Calculated properties

Compound  Symmetry  Case  Method  Remark  Result
hfac ligand transfer from BHOC(CF$_3$)(CHC(CF$_3$)(O))* to the Cu(111) surface to give BH*  -  hfac: hexafluoroacetylacetonate  rev-vdW-DF2  -  B-O bond length in the transition state (breaking bond) 2.21 Å; ν$_{imag}$ of the transition state (magnitude, slab frozen) 216 cm-1; net Bader charge of the adsorbate at the transition state -0.69 e; ZPE difference between transition state and initial state 0.00 eV
cubic C (carbon)  Fd$\bar{3}$m  (111)[11$\bar{2}$] shear at a constant hydrostatic pressure of 4 GPa, other stress components relaxed, stress and strain relative to the hydrostatic state  HSE06 on r2SCAN geometries  on a coarse k-mesh that may miss the band edges  band gap at the r2SCAN maximum stress 0.00 eV
the gas-phase reaction cyclo[C(CH(CH3)2)CH2CH2C(CH3)CHCH] → cyclo[C(CH(CH3)2)CHCH2C(CH3)CHCH] + H  -  -  a collision-limit estimate on r2SCAN-D4//PBE0-D3(BJ) with Lindemann falloff  not checked against measurements  log10 of the upper limit to the rate constant in s⁻¹ at 300 °C in 100 Pa of N$_2$ -9.6
reaction CHNH2* → CHNH* + H* on Si-terminated ZrSi2(021) (axes c < a < b)  -  -  harmonic transition-state theory on r2SCAN+rVV10//rev-vdW-DF2  the same calculation in rev-vdW-DF2 missed its lab check on barriers  log10(k$_1$/s⁻¹), forward step, T = 200 °C 5.5; log10(k$_1$/s⁻¹), forward step, T = 300 °C 6.8; log10(k$_1$/s⁻¹), forward step, T = 400 °C 7.7; common logarithm of the rate constant of the back reaction in s⁻¹ per site, at 300 °C and unit coverages 2.9
InGaZnO$_4$ in the amorphous state  -  O atom (bonded to 1 In, 1 Ga and 1 Zn; 2.72 Å from the defect) at an O vacancy holding one H (charge -1; as H on metal; the missing O was bonded to 2 Ga and 1 Zn; nearest metals Zn at 1.6 Å, Ga at 1.8 Å, Ga at 1.9 Å, Zn at 3.2 Å and In at 3.3 Å)  HSE06 on r2SCAN geometries  such values missed their lab check; a learned potential made the glass; it may ionize in a larger cell; metals trap two of the electrons, and in HSE06 such forms are almost never as stable as charge +1  ¹⁷O NMR quadrupolar coupling parameter C_Q 4.29 MHz
(110)-cut slab of alpha-PbO$_2$-type TiO$_2$ (Pbcn) with 6 cationic layers and vacuum on both sides  -  indices based on a 4.5 × 5.5 × 4.9 Å unit cell, bare surfaces  r2SCAN+rVV10  not checked against measurements  mean cation–anion bond length in cation layer 1 (numbered from the surface, average of the two faces) 1.909 Å; mean cation–anion bond length in cation layer 2 (numbered from the surface, average of the two faces) 1.940 Å; mean cation–anion bond length in cation layer 3 (numbered from the surface, average of the two faces) 1.942 Å
COOH adsorbed on the Ni/Si termination of NiSi(111)  -  -  rev-vdW-DF2  -  sum of net atomic Bader charges over the adsorbate -0.99 e; work function change upon adsorption at one adsorbate per 1.16 nm² -0.20 eV; highest harmonic wavenumber of the adsorbate 3499 cm-1
reaction of H$_2$O with SiH$_4$ in water to give SiH$_3$(OH) and H$_2$  -  1 molar in pure water, molecules treated as undissociated, explicit solvent omitted  LC-ωPBE-D3(BJ)/SMD//B3LYP-D4  checked against only a few measurements  free-energy change ΔG from reactants to products at 25 °C -51.0 kJ mol⁻¹